1. α-cristobalite SiO2(101) surface with 4.9 single silanol groups/nm², reaction Y-O-H* + LaCp3 → Y-O-La(C5H5)2* + CpH (next cycle's ligand exchange; following O-H* + YCp3 → O-Y(C5H5)2* + CpH and then O-Y(C5H5)2* + H2O → O-Y(C5H5)(OH)* + CpH and then O-Y(C5H5)(OH)* + H2O → O-Y(OH)2* + CpH; the grafted Y is bonded to three O and one OH of the surface), cell area 1.63 nm²: r2SCAN+rVV10 (remark: a surface group had already gained or lost an atom, unlike in the equation; the starting fragment isn't quite the equation's) post-reaction bond distance R(La-O) of the newly formed bond 2.09 Å